Simulation summary

With PBEsol, we obtain for monoclinic MgCu2SiTe3S in Pc, #7 a formation energy of -0.34 eV per atom.
With MACE-MPA-0 (machine-learned potential), we obtain for Fe2CoGe in F-43m a bulk modulus of 206 GPa.
Calculations on hexagonal Ti3Co2Cu3 in P-62m, #189 with rSCAN yield a theoretical band gap of 0.00 eV.
With DSH, we obtain for monoclinic C2H8N2 in P21/c, #14 (external pressure of 1 GPa) a theoretical band gap of 8.12 eV.
Calculations on monoclinic calcium pyroniobate in C2/m, #12 (-1% isotropic strain within the (001) plane) with MACE-MPA-0 (machine-learned potential) yield an energy relative to the unstrained cell of 0.993 meV/atom and a mean in-plane stress, positive in tension of -0.965 GPa.
Calculations on Ni4Mo3WS16 in C2 with HSE12 yield a theoretical band gap of 0.00 eV.
With HSE06+D3, we obtain for orthorhombic Ge2H6O2Te in Cmcm, #63 (remark: doubtful) a hole mass (harmonic mean over directions) of 2.635 m_e.
With G0W0+BSE, we obtain for orthorhombic BaP2O4H4 in Ccce, #68 (uniaxial strain ε = +1% along [001]) a binding energy of the lowest direct exciton of 1.328 eV, an energy of the lowest bright exciton of 6.408 eV and a refractive index at 589 nm with excitons of 1.720.
Calculations on hexagonal vanadium ditelluride in P63mc, #186 (+1.5% isotropic strain within the (0001) plane) with rev-vdW-DF2 (remark: doubtful: the average over energy may be far from the value at the Fermi level itself, and can even change the other way) yield a density of states within about 0.2 eV of the Fermi level of 0.724 states/eV per atom.
With r²SCAN, we obtain for In5AlAs4Sb2 in Pmm2 a density of 5.347 g/cm³, a mean distance to the nearest neighbour of 2.631 Å, a lattice constant a of 4.368 Å, a lattice constant b of 13.16 Å, a lattice constant c of 6.182 Å and a mean distance from the As site to its 4 nearest neighbours of 2.642 Å.
With optB86b-vdW, we obtain for Cd2LaInSi in I4mm (remark: doubtful: it includes the strain energy of another functional's geometry) a formation energy of -0.30 eV per atom.
Calculations on tetragonal Ba2Pt3HgSn4 in P-4m2, #115 with PBEsol yield a formation energy of -0.73 eV per atom.
With PBEsol, we obtain for tetragonal Hf2Ge in I4/mcm, #140 ((110) in-plane biaxial strain of +1.6%, no out-of-plane cell relaxation) an energy relative to the unstrained cell of 9.829 meV/atom and a mean in-plane stress, positive in tension of 5.071 GPa.
Calculations on monoclinic Fe4Pt3Co in C2/m, #12 with HSE06 yield a net magnetic moment of 1.99 μB per atom.
Calculations on tetragonal Y3Fe2Au in P4/mmm, #123 with HSE06 (remark: doubtful) yield a volume of 23.0 Å³ per atom.
With SCAN+rVV10, we obtain for tetragonal La2Li3AlPb4 in P-4m2, #115 (remark: doubtful: it includes the strain energy of another functional's geometry) a formation energy of -0.64 eV per atom.
With MS-PBEl, we obtain for LaCu3Al2 in P6/mmm (on the lattice of LaAg3Al2) a density of states within about 0.2 eV of the Fermi level of 0.556 states/eV per atom.
Calculations on monoclinic Fe3Ni7 in C2/m, #12 (+3% isotropic strain within the (001) plane) with PBEsol (remark: doubtful: the average over energy may be far from the value at the Fermi level itself, and can even change the other way) yield a density of states within about 0.2 eV of the Fermi level of 0.877 states/eV per atom.
With PET-OMat-S (machine-learned potential), we obtain for tetragonal La2ScAg in I4/mmm, #139 a shear modulus (Hill average) of 20.28 GPa, a Young's modulus (Hill average) of 51.98 GPa, an elastic constant C11 of 63.22 GPa, an elastic constant C12 of 30.10 GPa, an elastic constant C13 of 30.31 GPa and an elastic constant C33 of 50.93 GPa.
Calculations on tetragonal RbLiMgSe2 in I-4m2, #119 with LDA yield a hole mass (harmonic mean over directions) of 1.033 m_e.
With r²SCAN, we obtain for Sc10CoRu in P-1 a net magnetic moment of 0.24 μB per atom.
Calculations on CdSc2SnO6 in R3 (-0.5% uniaxial strain along [0001]) with HSE06+BSE yield a reflectance at 589 nm of 14.21 % and a refractive index at 589 nm of 2.210.
Calculations on tetragonal Pu3Al in P4mm, #99 with r²SCAN-L yield a theoretical band gap of 0.00 eV.
Calculations on Pt7Pd in Fm-3m (at 12 GPa) with r²SCAN yield a volume of 14.7 Å³ per atom.
With PBEsol, we obtain for Zr4Ir2Co in R-3m (-1% biaxial strain in the (0001) plane) a strain normal to the (0001) plane of 1.453 %.
Calculations on orthorhombic InGa3AsBi3 in Amm2, #38 (at the lattice parameters of InGa3AsSb3) with PBEsol yield a bulk modulus of 63 GPa.
With r²SCAN+D3(BJ), we obtain for C2H8IN in C2/m (at 1.5 GPa) a longest distance from H to its first shell of neighbours of 1.087 Å and a change in volume of -10.07 %.
With PBEsol, we obtain for rhombohedral Sc4RuAu2Ga in R-3m, #166 a density of states within about 0.2 eV of the Fermi level of 0.632 states/eV per atom, a shear modulus (Hill average) of 39.74 GPa, a Young's modulus (Hill average) of 107.1 GPa, an elastic constant C11 of 179.0 GPa, an elastic constant C12 of 95.57 GPa and an elastic constant C13 of 75.12 GPa.
With PET-OMat-S (machine-learned potential), we obtain for Rb2SCl4Br2 in I4/mmm (remark: without LO-TO splitting) a highest zone-center phonon frequency of 323 cm⁻¹.
Calculations on orthorhombic Cs3NbSe2Te2 in Fmm2, #42 with HSE06 yield a mean electron effective mass of 0.94 electron masses.
With r²SCAN, we obtain for cubic MnTaMoIr in F-43m, #216 (remark: doubtful) a net magnetic moment of 0.76 μB per atom.
Calculations on triclinic Hf2ZrSnS8 in P1, #1 (external pressure of 0.5 GPa) with evGW@r²SCAN yield a theoretical band gap of 1.72 eV.